Calculated properties

C$_2$H$_3$N$_3$(aq), singlet, protonated at ring N; ligand, in any protonation state: 1,2,3-triazole
functional: B3LYP-D4/C-PCM with no outer waters
highest harmonic vibrational frequency: 3581 cm⁻¹

tetragonal (P42/nmc) ZrO2 with Ge on 6.25% of the cation sites, with the dopants filling adjacent cation planes in turn, normal to the polar phase's c axis, stress-free, Zr30Ge2O64 cell
functional: PBEsol
remark: not checked against measurements
mean optical dielectric constant: 5.52

single gas-phase pair of neutral Te and Os atoms, screened-to-unscreened ratio of the internuclear potential, for the lowest state found
functional: scalar-relativistic r2SCAN
remark: not checked against measurements
Coulomb screening function at an internuclear distance of 0.9 Å: 0.00778
Coulomb screening function at an internuclear distance of 1 Å: 0.00549
Coulomb screening function at an internuclear distance of 1.1 Å: 0.00388

cyclo[C(C)CCC(C)CHCH] adsorbed on Ru(10-15)
functional: optB88-vdW//rev-vdW-DF2
remark: the same calculation in rev-vdW-DF2 missed its lab check
formation energy with CH$_4$(g) and H$_2$(g) as reference states: 9.33 eV

F on O's site in amorphous In-Ga-Zn oxide (In:Ga:Zn = 1:1:2), at an O site originally bonded to Ga at 1.83 Å, Zn at 1.95 Å, Zn at 1.97 Å, Zn at 2.05 Å, Fermi level at the conduction band minimum, against ½F2 and ½O2
functional: DD-PBE0
remark: a learned potential made the glass; not checked against measurements; one site in one model
energy of formation for charge state +1: 0.10 eV
energy of formation for charge state -1: 0.65 eV

amorphous In-Ga-Zn-O (In:Ga:Zn = 2:3:1), O atom (bonded to 2 In and 2 Ga at 1.89 to 2.40 Å), quenched sample no. 1, free of defects
functional: LAK on r2SCAN geometries
remark: such values missed their lab check; a learned potential made the glass
¹⁷O QCC (C_Q): -3.52 MHz

amorphous SiO$_2$ with 4.1 OH/nm², pentakis(dimethylamido)tantalum adsorbed on a full inhibitor layer of (dimethylamino)trimethylsilane (bound by SiMe3(NMe2) + H* → SiC3H9* + C2H7N; 2.8 per nm²), cell footprint 1.45 nm², gas pressure set to 10 Pa
functional: transition-state theory on HSE06-D3(BJ)//r2SCAN+rVV10
remark: not checked against measurements; one patch of a glass that a learned potential made; the slab has a lower form; with estimated vibrations
lg θ$_{eq}$ for molecular adsorption at 250 °C, with no reactions considered: -9.8

Pd$_2$B (space group Pnnm), r²SCAN geometry, c < a < b setting
functional: HSE06
⟨v$_F$⟩: 9.92 ×10⁵ m/s

reaction cyclo[CH2CHCHCHCHCH]* → C6H6* + H* on Si-terminated Mo5Si3(110)
functional: RPBE//rev-vdW-DF2
remark: not checked against measurements
reaction energy E$_{rxn}$, non-interacting separate adsorbates: -0.06 eV

O vacancy near the amorphous Al$_2$O$_3$/amorphous InGa$_3$Zn$_2$O$_8$ interface, 0.8 Å into the amorphous InGa3Zn2O8 from interface 2, total charge 0, reaction: the O vacancy + H2 → 2 H on its cations
functional: r2SCAN
remark: one path at one site in one model; not checked against measurements
transition-state energy relative to the isolated neutral site and gas-phase H$_2$: 0.85 eV
final-state energy relative to the isolated neutral site and gas-phase H$_2$: -0.53 eV

wurtzite Al$_{0.75}$Sc$_{0.25}$N alloyed with La at 12.5% of the cation sites, stress-free, Al$_{30}$Sc$_{12}$La$_6$N$_{48}$ SQS supercell, one configuration
functional: r2SCAN+rVV10
N effective coordination number: 3.5
average length of bonds to N: 1.962 angstrom

amorphous HfO$_2$ with 6.7 OH/nm², reaction O-H* + HfCl4 → O-HfCl3* + HCl at a full inhibitor layer of ethanol (bound by EtOH + OH* → C2H5O* + H2O; 5.9 per nm²), less one molecule per cell,, cell footprint 1.19 nm², gas pressure set to 10 Pa
functional: transition-state theory on rev-vdW-DF2//r2SCAN+rVV10
remark: not checked against measurements; one patch of a glass that a learned potential made; with estimated vibrations
log10 of net reaction events per site per second at 150 °C, disregarding competing reactions: -8.6
log10 of net reaction events per site per second at 250 °C, disregarding competing reactions: -7.2
log10 of net reaction events per site per second at 350 °C, disregarding competing reactions: -6.3

ZrN (zirconium(III) nitride) (space group Fm$\bar{3}$m), randomly distributed substitutional C on N sites, N-site fraction 6%, overall site fraction 2.9/100
functional: PBEsol
root mean square deviation (RMSD) of atomic positions from the lattice sites: 0.01 angstrom
largest principal strain against the perfect crystal at equal volume (in any cell, uncertain by up to 2 points): 0.3 %

low-density amorphous InGaZnO$_4$ (4.75 g/cm³), In atom (bonded to 5 O at 2.08 to 2.13 Å), quenched sample no. 7, free of defects
functional: r2SCAN
remark: such values missed their lab check, which had only other elements; a learned potential made the glass
¹¹⁵In quadrupole coupling C_Q (eQV_zz/h): 134 MHz
η (EFG): 0.78

rutile (001) TiO$_2$/ZrO$_2$ SL, 3 and 3 cation planes in turn, stress-free, space group Amm2, the ideal rutile cell's axes a ≤ b, single domain at 0 K and fixed strain
functional: PBEsol
remark: the same calculation in r2SCAN+rVV10 missed its lab check; the cell is polar, so this may be a frozen ferroelectric's response; undoped rutile TiO2 comes out much too soft
out-of-plane ε$_r$ between E = ±1 MV/cm: 84.7
P(1 MV/cm) − P(0) normal to the layers: 7.41 μC/cm2
energy stored per unit volume at 1 MV/cm along the layer normal: 3.68 J/cm³

gas-phase dissociative electron attachment e⁻ + Cu(CNMe) → Cu⁻ + CNMe, CNMe: methyl isocyanide
functional: PBE0-D3(BJ)//ωB97X-D3(BJ)
remark: not checked against measurements
thermodynamic threshold energy at 0 K: -0.34 eV